Ba2CdB2O6, film, in (100) orientation,, thickness of about 8 Å, with substitution of the outermost Ba by Pb; HSE12s; IP: 6.4 eV
ytterbium zinc arsenide (YbZn2As2) (space group P-3m1), (11-20) facet, 6.2 Å slab; HSE06; IP: 4.3 eV
magnesium cadmium zinc selenide (MgCdZnSe3) (space group P63mc), (10-10) facet, 10.8 Å slab; HSE06; IP: 6.3 eV
lead tin selenide (Pb3Sn2Se5), film, in (010) orientation,, parent-cubic {100} orientation, thickness of about 9 Å, with replacement of the outermost tin by germanium; LDA; IP: 4.6 eV
MgBeSe2 (space group Cm), (010) surface, 7.7 Å film; r2SCAN; IP: 6.3 eV
YSbS3(010) (space group P21/m), 12.2 Å slab; r2SCAN; IP: 5.2 eV
rh-indium(III) oxide(11-20), 11.0 Å slab; LDA; IP: 6.9 eV [experimental value: In2O3 (Ia-3): ionisation energy = 8.15 eV]
lithium barium cadmium germanide (Li2BaCd2Ge2) (space group R-3m), (10-11) facet, 7.8 Å slab; r2SCAN; IP: 3.3 eV
scheelite-type barium molybdate(001) (space group I41/a), 12.6 Å slab; r2SCAN+rVV10; IP: 7.1 eV
MgCd2SSe2(100) (space group Imm2), 12.6 Å slab; PBEsol; IP: 6.0 eV
zinc telluride(100) (space group P42/mnm), 18.5 Å slab; PBEsol; IP: 5.3 eV [experimental value: ZnTe (cubic): ionisation energy = 5.76 eV (298 K, photoelectric threshold)]
Li2CdSiS4(100) (space group I-4), 8.4 Å slab; HISS; IP: 6.6 eV